| formula | symmetry | system | method | remark | E_surf [J/m²] |
|---|---|---|---|---|---|
| BaLaFeO4 | I4mm | (001) surface | DFT-r2SCAN | may be polar | 0.95 |
| Zn₃InAlSe₆(022̄1) surface | #146 | - | r²SCAN+rVV10 | - | 0.65 |
| Mg₃Ir₂P₂(011) surface | #63 | - | DFT-r2SCAN | - | 1.26 |
| LaZnPO | R-3m | (0001) surface | DFT-r2SCAN | - | 0.57 |
| mercury(II) chloride(201) surface | #62 | - | r²SCAN+rVV10 | - | 0.25 |
| Ba₂ZnSb₂(120) surface | #72 | - | DFT-r2SCAN | - | 0.46 |
| Pt₈In₂As(112) surface | #123 | - | DFT-r2SCAN | - | 1.46 |
| CaRhAl₄Si₂(102) surface | #123 | - | DFT-r2SCAN | - | 1.01 |
| Ti2Sn3O10 | Cmm2 | (110) surface | r²SCAN+rVV10 | - | 1.46 |
| Ag₆Au₇(011̄8) surface | #166 | - | DFT-r2SCAN | - | 0.86 |
| Gd₂RhIr(331) surface | #225 | - | DFT-r2SCAN | - | 1.42 |
| Hf₃ZrN₂(101̄) surface | #6 | - | DFT-r2SCAN | - | 2.33 |
| tetragonal strontium stannate(211) surface | #140 | - | DFT-r2SCAN | - | 1.44 |
| Ag₂In₂GeS₆(001) surface | #9 | - | r²SCAN+rVV10 | - | 0.57 |
| ThCo₂Ga₃(112̄1) surface | #191 | - | DFT-r2SCAN | - | 1.50 |
| RhBe | Pm-3m | (210) surface | DFT-r2SCAN | - | 2.54 |
| Zn₄OS₃(331) surface | #215 | - | DFT-r2SCAN | may be polar | 0.69 |
| barium manganese arsenide(101̄1) surface | #164 | - | DFT-r2SCAN | - | 0.48 |
| La₂SnO₅(201̄) surface | #15 | - | r²SCAN+rVV10 | - | 0.91 |
| PbHf(BO₃)₂(0001) surface | #148 | - | DFT-r2SCAN | may be polar | 1.65 |
| Mo₂BeB(102) surface | #38 | - | DFT-r2SCAN | - | 3.49 |
| Sr₃Zn₄Al₂(401̄) surface | #12 | - | DFT-r2SCAN | - | 0.73 |
| Bi₂MnScO₆(110) surface | #2 | - | DFT-r2SCAN | - | 0.58 |
| Nb₃Si(112) surface | #82 | - | DFT-r2SCAN | - | 2.42 |